Simulation summary

When a H_i center in sphalerite (zinc sulphide) is calculated with r2SCAN with HSE06 band edges, the transition level above valence band (+1/-1) is 2.17 eV and the transition level below conduction band (+1/-1) is 1.20 eV. When a H_i center in KBOF2 in P21/c, no. 14 is calculated with r2SCAN with HSE06 band edges, the transition level above valence band (+1/-1) is 4.69 eV and the transition level below conduction band (+1/-1) is 3.42 eV. We ran r2SCAN with HSE06 band edges on Nd on La's site in La4SiO8 in Pnma (site 4c at 0.01 0.25 0.01) (remark: further charges may be stable; 4f levels left out) and found that its transition level above valence band (0/-1) is 5.06 eV, its transition level below conduction band (0/-1) is 0.64 eV, its transition level above valence band (-1/-2) is 5.51 eV and its transition level below conduction band (-1/-2) is 0.19 eV. When a V_Si center in BiSiTe3 in P-31m, no. 162 is calculated with r2SCAN+rVV10 with HSE06 band edges (remark: further charges may be stable), the transition level above valence band (-3/-4) is 1.16 eV and the transition level below conduction band (-3/-4) is 0.02 eV. We ran DD-RSH-CAM on a C_N center in strontium nitride fluoride in Fd-3m, no. 227 and found that its transition level above valence band (+1/0) is 1.69 eV, its transition level below conduction band (+1/0) is 1.60 eV, its transition level above valence band (0/-1) is 2.60 eV and its transition level below conduction band (0/-1) is 0.70 eV. We ran DD-RSH-CAM on O vacancy in Sn5W8O22 in P63/m (site 2a at 0 0 0.25) and found that its transition level above valence band (+2/+1) is 1.25 eV, its transition level below conduction band (+2/+1) is 1.42 eV, its transition level above valence band (+1/0) is 1.61 eV and its transition level below conduction band (+1/0) is 1.06 eV. We ran r2SCAN with HSE06 band edges on an As_i center in zircon-type yttrium arsenate and found that its transition level above valence band (+2/+1) is 2.70 eV, its transition level below conduction band (+2/+1) is 3.42 eV, its transition level above valence band (+1/0) is 3.79 eV, its transition level below conduction band (+1/0) is 2.32 eV, its transition level above valence band (0/-1) is 4.73 eV and its transition level below conduction band (0/-1) is 1.38 eV. We ran DD-RSH-CAM on a Nb_W center in WScN3 in P21/m, no. 11 and found that its transition level above valence band (+3/-1) is 0.96 eV and its transition level below conduction band (+3/-1) is 1.94 eV.